Calculated properties

r²SCAN gives the neutral boron interstitial (B_i) in ScCu2Zn10 (P-1) (vs. pure elements, 26 atoms/cell) a formation energy E_f of 1.57 eV.
MACE-MPA-0 (machine-learned potential) predicts that the neutral hydrogen interstitial (H_i) in CaScPt2Al (I-4m2) (vs. pure elements, 25 atoms/cell) has a formation energy E_f of -0.12 eV.
GGA-PBEsol predicts that a neutral nickel monovacancy (v_Ni) in SrNi2V2O8 (R-3) (vs. pure elements, 52 atoms/cell) has a formation energy E_f of 1.82 eV.
GGA-PBEsol predicts that a neutral sulfur monovacancy (V_S) (next to 5 Ca and 1 Sr) in ordered Sr0.2Ca0.8S (C2/m) (vs. pure elements, 30 atoms/cell) has a formation energy E_f of 4.86 eV.
r²SCAN predicts that a neutral Ta vacancy (next to 1 Hf, 3 Ta and 12 V) in HfTa3V8 (P3m1) (36-atom cell, from the pure elements) has a formation energy E_f of 5.80 eV.
GGA-PBEsol predicts that a neutral carbon monovacancy (V_C) (site 2 of 3) in Hf5TiC6 (P-3m1) (vs. pure elements, 36 atoms/cell) has a formation energy E_f of 0.75 eV.
GGA-PBEsol predicts that neutral zirconium on the chromium site (Zr_Cr) in ZrCrGe (P31m) (vs. pure elements, 27 atoms/cell) has a formation energy E_f of 0.05 eV.
HSE gives a neutral gallium monovacancy (V_Ga) in Hf3GaN (Cmcm) (vs. pure elements, 30 atoms/cell) (remark: doubtful: it includes the strain energy of another functional's geometry) a formation energy E_f of 3.01 eV.